crystal	space group	system	functional	remark	result
WMo3Se8	P-6m2	P substituting for Se (site 3 of 4), 12.5% P	rVV10	-	calculated gap between filled and empty levels 0.000 eV
Hg6ZnSe3Te4	Cm	-	hybrid DFT (HSE06)	-	calculated gap between filled and empty levels 0.042 eV
HgZn2STe2	P3m1	Ga substituting for Zn (next to 4 Te), 1 in 8	DFT-PBEsol	-	calculated gap between filled and empty levels 0.000 eV
Ga2SSe2	Imm2	neutral Ga vacancy, 45-atom cell	hybrid DFT (HSE06)	-	calculated gap between filled and empty levels 0.842 eV; net spin moment of the cell 1 μB; largest spin moment on one atom 0.413 μB
monoclinic Ti3Ni4Ge2Si2	C2/m	-	AM05	-	calculated gap between filled and empty levels 0.000 eV
ReSTe	I-4m2	Ni substituting for Re, 1 in 8	hybrid DFT (HSE06)	-	calculated gap between filled and empty levels 0.000 eV
Mo3InS3	P63/m	neutral In interstitial, 28-atom cell	PBE0-1/3	doubtful	calculated gap between filled and empty levels 0.000 eV; net spin moment of the cell 0.000 μB; largest spin moment on one atom 0.151 μB
triclinic TaNbAsP	P1	niobium-site hafnium (Hf_Nb) (next to 2 As and 4 P), on 1 of 12 sublattice sites	optB86b-vdW	-	calculated gap between filled and empty levels 0.000 eV
cubic hafnium rhodium boride (HfRh3B)	Pm-3m	hafnium-site scandium (Sc_Hf), on 1 of 7 sublattice sites	hybrid DFT (HSE06)	-	calculated gap between filled and empty levels 0.000 eV
MgVO3	Cmcm	Ti substituting for V, 1 in 6	hybrid DFT (HSE06)	-	calculated gap between filled and empty levels 4.004 eV; net spin moment of the cell 5 μB; largest spin moment on one atom 0.794 μB
beta-bismuth orthotantalate	-	tantalum-site cobalt (Co_Ta) (site 1 of 2), on 1 of 4 sublattice sites	r²SCAN+rVV10	-	calculated gap between filled and empty levels 0.415 eV
trigonal Ge5C	P-3m1	neutral carbon monovacancy (V_C), supercell size: 36 atoms	hybrid DFT (HSE06)	-	calculated gap between filled and empty levels 0.000 eV
tetragonal barium cerium zinc sulfide (BaCe2ZnS5)	I4/mcm	neutral barium monovacancy (V_Ba), supercell size: 36 atoms	B3LYP	-	calculated gap between filled and empty levels 0.448 eV; net spin moment of the cell 6 μB; largest spin moment on one atom 0.954 μB
trigonal Bi2SbSe3	P-3m1	bismuth-site arsenic (As_Bi) (site 2 of 2), on 1 of 12 sublattice sites	BEEF-vdW	-	calculated gap between filled and empty levels 0.000 eV
In4Al3As2Sb5	Cm	Cd substituting for Al (next to 4 Sb), 1 in 9	DFT (r2SCAN)	-	calculated gap between filled and empty levels 0.000 eV
triclinic yttrium nickel bromide (Y6NiBr10)	P-1	bromine-site selenium (Se_Br) (site 4 of 5), on 1 of 20 sublattice sites	DFT-PBEsol	-	calculated gap between filled and empty levels 0.000 eV
InGaN2	Cc	neutral Ga vacancy (site 2 of 2), 32-atom cell	N12	-	calculated gap between filled and empty levels 0.061 eV
trigonal In2Ga6Se7S	P3m1	selenium-site chlorine (Cl_Se) (site 3 of 7), on 1 of 21 sublattice sites	DD-PBE0	-	calculated gap between filled and empty levels 0.000 eV; largest spin moment on one atom 0.071 μB
TiSi3C4	P3m1	V substituting for Ti (site 1 of 2), 25% V	LAK	-	calculated gap between filled and empty levels 0.000 eV
Cu2ZnSiS4	Pmn21	Cr substituting for Si, 1 in 4	DFT-PBEsol	-	calculated gap between filled and empty levels 0.440 eV
monoclinic cesium lithium bromide (Cs3Li2Br5)	Cm	bromine-site selenium (Se_Br) (3-fold site), on 1 of 15 sublattice sites	LC-ωPBE	-	calculated gap between filled and empty levels 7.272 eV; net spin moment of the cell 1 μB; largest spin moment on one atom 0.595 μB
monoclinic Al5P2As2Sb	Cm	aluminum-site tin (Sn_Al) (next to 1 As and 3 P), on 1 of 15 sublattice sites	HSEsol	-	calculated gap between filled and empty levels 0.000 eV; largest spin moment on one atom 0.161 μB
orthorhombic Pb5CdSe3Te3	Pmm2	neutral tellurium on the lead site (Te_Pb) (site 1 of 5), supercell size: 24 atoms	hybrid DFT (HSE06)	doubtful: the moment doesn't fit the electron count, so bands are partly filled on this k-mesh	calculated gap between filled and empty levels 0.000 eV; net spin moment of the cell 1 μB; largest spin moment on one atom 0.304 μB
Ge7Si9	Cm	P substituting for Si (site 7 of 9), 11.1% P	vdW-DF2	-	calculated gap between filled and empty levels 0.000 eV